When the recoil ejection of Si from the surface of bare α-quartz SiO2(0001), closed by siloxane bridges (Si sitting 0.63 Å below the top atom, 4-fold coordinated to substrate O, kicked straight out along the normal, lateral cell area 1.44 nm², 0 K) is calculated with r²SCAN molecular dynamics (remark: not checked against measurements; from the kinematics of one elastic head-on hit from behind, so not a sputtering threshold), the minimum He ion energy needed to transfer the threshold recoil energy is 58.7 eV, the minimum Ne ion energy needed to transfer the threshold recoil energy is 26.3 eV, the minimum Ar ion energy needed to transfer the threshold recoil energy is 26.4 eV, the minimum Kr ion energy needed to transfer the threshold recoil energy is 34.1 eV, the minimum Xe ion energy needed to transfer the threshold recoil energy is 44.1 eV and the electron beam energy at the knock-on threshold is 261 keV.

When the recoil ejection of F from the surface of hydrogen-terminated silicon (100)-(2×1) with singly capped dimer atoms, modified by adding 0.8 × 10¹⁴ cm⁻² of HF (F knocked outward at 0° to the surface normal, no atom higher, 1 F-Si bond to the substrate, 1.18 nm² supercell at 0 K) is calculated with r²SCAN molecular dynamics (remark: this method missed its lab check on differences between elements' cohesive energies; from the kinematics of one elastic head-on hit from behind, so not a sputtering threshold), the minimum He ion energy needed to transfer the threshold recoil energy is 12.5 eV, the minimum Ne ion energy needed to transfer the threshold recoil energy is 7.22 eV, the minimum Ar ion energy needed to transfer the threshold recoil energy is 8.25 eV, the minimum Kr ion energy needed to transfer the threshold recoil energy is 12.0 eV, the minimum Xe ion energy needed to transfer the threshold recoil energy is 16.3 eV and the electron beam energy at the knock-on threshold is 59.0 keV.